Computed values

Task: estimate the DFT (r2SCAN) result for LiNbO3-type ZnTiO$_3$ [R3c, No. 161].
Answer: average lattice thermal conductivity κ$_L$ at 300 K without isotope scattering (Boltzmann transport equation, r2SCAN) 5.35 W/mK and 4ph scattering rate Γ$_{4ph}$ normalised by the total rate for heat-carrying modes at 300 K (BTE with r2SCAN force constants) 11 %

Q: What does DFT (r2SCAN) give for NaHg$_2$O$_2$I [P6$_2$22, No. 180]?
A: The average lattice thermal conductivity κ$_L$ at 300 K without isotope scattering (Boltzmann transport equation, r2SCAN) is 2.44 W/mK and the 4ph scattering rate Γ$_{4ph}$ normalised by the total rate for heat-carrying modes at 300 K (BTE with r2SCAN force constants) is 17 %.

Task: estimate the DFT (r2SCAN) result for roquesite (CuInS$_2$).
Answer: average lattice thermal conductivity κ$_L$ at 300 K without isotope scattering (Boltzmann transport equation, r2SCAN) 9.00 W/mK and 4ph scattering rate Γ$_{4ph}$ normalised by the total rate for heat-carrying modes at 300 K (BTE with r2SCAN force constants) 22 %